DFT (r2SCAN) predicts that La2O2Te (space group I4/mmm) has a mass density of 6.47 g/cm^3, an E_compound − E_competing phases of -219 meV atom⁻¹ and an E_coh of 6.46 eV/atom.
r2SCAN+rVV10 predicts that Cu2HgSiSe3S (space group Pmn2_1) has a cell volume per atom of 21 Å³ per atom.
r2SCAN+U predicts that CaCu2O4 (space group I41/a) has a G of 59 GPa and a Young's modulus of 153 GPa.
DFT (r2SCAN) gives the (010) surface of ZrNb2C3 (space group Immm) a specific surface energy of 1.6 J/m^2.
r2SCAN+rVV10 predicts that the (001) surface of Ag2ZnSnS4 (space group I-42m) (slab: large) has an adsorption energy of H from the exchange-correlation functional chosen for this run of 0.67 eV.
evGW0 predicts that ordered In0.125Ga0.875Sb (space group F-43m) has a calculated band-gap energy of 0.6 eV.
hybrid DFT (HSE06) gives ZnTiF6 (space group R-3) a calculated band-gap energy of 6.5 eV.
r2SCAN+rVV10 gives LiBeSb (space group P6_3mc) an E_f of -0.3 eV/atom.
DFT (r2SCAN) predicts that the (100) face of half-Heusler ThRhSb (remark: may be polar) has a specific surface energy of 1.2 J/m^2.
DFT (r2SCAN) predicts that the (01-11) face of Sr2MgH6 (space group P-3m1) has a specific surface energy of 0.5 J/m^2.
DFT (PBEsol) predicts that In8BiAs7 (space group F-43m) has a G of 24 GPa and a Young's modulus of 63 GPa.
DFT (r2SCAN) gives Ra3V4O13 (space group C2/c) a cell volume per atom of 18 Å³ per atom.